## interstitial H in amorphous InGaZnO4 of low density (5.53 g/cm³), 168-atom sample no. 2, Fermi level at the conduction band minimum, against ½H2
HSE06 (relaxed in HSE06) results
remark: a learned potential made the glass; the activation energy is too high, to judge by measurements
E_form,min + E_mig (long-range), charge +1: 0.39 eV